Computed values

Within MEAM (force field), tetragonal TiPd2 in I4/mmm (at 5 gigapascals) is found to have an average volume per atom of 14.7 Å³/atom.